DFT results

We ran r2SCAN+rVV10 on the reaction [C6H5N]H* + ZnEt2 → [C6H5N]ZnEt* + C2H6 (ZnEt2 = diethylzinc) at a full inhibitor layer of aniline (bound by aniline + OH* → C6H6N* + H2O; 4.2 per nm²) on amorphous HfO$_2$ surface bearing 6.7 OH groups per nm² (1.19 nm² of surface per supercell) (remark: not checked against measurements; one patch of a glass that a learned potential made) and found that its apparent activation energy relative to the separated reactants is 1.05 eV, its activation barrier from the adsorbed state is 1.68 eV, its ΔE$_r$ for forming the adsorbed products from the non-interacting reactants is -0.47 eV and its ΔE, separated reactants → separated products is -0.44 eV.